Measurements on unstrained Cu2O (Pn-3m) find a band gap of 2.1 eV (direct). When cuprite (Cu2O) (+2% uniaxial strain parallel to [110]) is calculated with LDA, the calculated lowest direct band-gap energy E_dir is 0.562 eV.
We ran LDA on ordered MgSe0.25Te0.75 (P3m1) (-1.5% (0001) biaxial strain, out-of-plane dimension fixed) and found that its strain energy per atom is 4.224 meV/atom and its average in-plane normal stress (+ tensile, − compressive) is -1.478 GPa.
We ran PBE on ZrSiC2 (P6_3mc) and found that its me* is 0.22 m_0.
We ran SevenNet-0 (machine-learned potential) on Ba2PbSnO6 (P4/mmm) and found that its GH is 69.21 GPa, its Hill Young's modulus EH is 172.3 GPa, its single-crystal elastic constant C11 is 219.7 GPa, its single-crystal elastic constant C12 is 59.65 GPa, its single-crystal elastic constant C13 is 59.55 GPa and its single-crystal elastic constant C33 is 215.5 GPa.
We ran PBE+D3(BJ) on GaAl2B3N6 (Amm2) and found that its calculated lowest direct band-gap energy E_dir is 3.078 eV.
We ran SevenNet-0 (machine-learned potential) on CaCdAsI (Pmm2) (at p = 1 GPa) and found that its cell volume per atom is 36.9 Å3/atom.
When RuGe (Pm-3m) is calculated with LDA, the cell volume per atom is 13.3 Å3/atom.
We ran PET-OMAD-S (machine-learned potential) on LiRhGa2 (Fm-3m) and found that its formation energy from the elements is -0.57 eV per atom.
We ran PBEsol on CrTi4NbN6 (P-3m1) (uniaxial strain ∥ [0001]: +1%, transverse dimensions constant) and found that its average nearest-neighbour interatomic distance is 2.100 Å, its shortest center-to-vertex distance in the Cr coordination polyhedron is 2.057 Å and its longest Cr–neighbour distance in the first coordination sphere is 2.057 Å.
When 3C-Ag is calculated with RPBE, the N(E) within ~0.2 eV of EF is 0.271 states/eV per atom and the ⟨vF⟩ is 14.12 10⁵ m/s.
We ran PBE on Co3NiSi4 (P21) and found that its shortest center-to-vertex distance in the Co coordination polyhedron is 2.303 Å and its longest Co–neighbour distance in the first coordination sphere is 2.773 Å.
When Pb2ZrNbO6 (P4/mmm) is calculated with PBEsol, the cell volume per atom is 13.7 Å3/atom.